{"formula": "Ca2BiSb2", "sg": "Immm", "case": "+2.4% biaxial strain in the (100) plane, other dimensions held", "xc": "PBEsol+D3(BJ)", "DOS near EF (about ±0.2 eV) [states/eV per atom]": 0.419, "strain energy [meV atom⁻¹]": 10.41, "mean in-plane stress (negative in compression) [GPa]": 2.351}
{"formula": "intermetallic AgCu2Sn", "sg": "No. 38", "xc": "AM05", "DOS near EF (about ±0.2 eV) [states/eV per atom]": 0.265}
{"formula": "intermetallic TaCu5", "sg": "No. 65", "xc": "PBEsol", "DOS near EF (about ±0.2 eV) [states/eV per atom]": 0.623, "Voigt–Reuss–Hill shear modulus [GPa]": 50.41, "VRH Young's modulus [GPa]": 138.1, "Poisson's ratio (Hill)": 0.370, "longitudinal sound velocity vl (polycrystalline) [km/s]": 4.713, "polycrystalline transverse sound velocity [km/s]": 2.142}
{"formula": "intermetallic MoIr5", "sg": "No. 65", "xc": "WC", "DOS near EF (about ±0.2 eV) [states/eV per atom]": 0.725}